First-principles data

With ensemble Monte Carlo (on r2SCAN's valleys corrected by HSE06), we obtain for MgAl2S4 (space group R-3m) a drift velocity of electrons at 100 kV/cm of 0.61 10⁷ cm/s. With ensemble Monte Carlo (on r2SCAN's valleys corrected by HSE06), we obtain for Cu2MgSiTe4 (space group I-42m) a drift velocity of electrons at 100 kV/cm of 0.47 10⁷ cm/s. Calculations on iridarsenite (IrAs2) (space group P21/c) (bands: hse06, direction: fastest, kelvin: 300, field: 100, length: 50, mass: 0.5) with ensemble Monte Carlo (on r2SCAN's valleys corrected by HSE06, with an input set by hand) (remark: with an input chosen by hand) yield a drift velocity of electrons at 100 kV/cm of 0.41 10⁷ cm/s, a mean energy of electrons at 100 kV/cm of 0.105 eV, a mean velocity of electrons over their first 50 nm at 100 kV/cm of 0.42 10⁷ cm/s and an electron mobility along the field by Monte Carlo of 85 cm²/(V s). Calculations on SiS2 (space group P2_1/c) with ensemble Monte Carlo (on r2SCAN's valleys corrected by HSE06) yield a drift velocity of electrons at 100 kV/cm of 0.86 10⁷ cm/s. Calculations on Cu3TaTeSe2S (space group Cm) with ensemble Monte Carlo (on r2SCAN's valleys corrected by HSE06) yield a drift velocity of electrons at 100 kV/cm of 0.30 10⁷ cm/s. Calculations on Al2BiAs (space group I-42d) with ensemble Monte Carlo (on r2SCAN's valleys corrected by HSE06) yield a drift velocity of electrons at 100 kV/cm of 0.95 10⁷ cm/s. With ensemble Monte Carlo (on r2SCAN's valleys corrected by HSE06), we obtain for RuAsTe (space group P2_1/c) a drift velocity of electrons at 100 kV/cm of 0.64 10⁷ cm/s.